Simulation summary

| Compound | Symmetry | Case | Method | Remark | Isotropic ⁵¹V hyperfine coupling a [MHz] | Axial ⁵¹V hyperfine coupling b (A∥ = a + 2b) [MHz] |
|---|---|---|---|---|---|---|
| wurtzite ZnO | P63mc | vanadium (V, which isn't a vacancy) on Zn's site, charge +1, spin 1, about C3v symmetry, nucleus: V with 4 O at 1.91 to 1.92 Å, part of the defect and with the most spin | DD-PBE0 on HSE06 geometries | transition-metal guests' couplings missed their lab check; the orbital term is left out, and may be large | -114 | 7.17 |